compound & symmetry & method & result \\
\hline
tetragonal La3In4Si & No. 140 & r²SCAN & L* (CIELAB colour) 76; colour parameter a* -1; b* (CIELAB color) -1; CIE 1976 a,b chroma 1 \\
TiRhBi & F-43m & HSE06 & computed E_g (direct) 2.06 eV; computed band-gap energy (incl. SOC) 1.22 eV; computed direct gap E_g,dir with spin-orbit coupling included 2.07 eV \\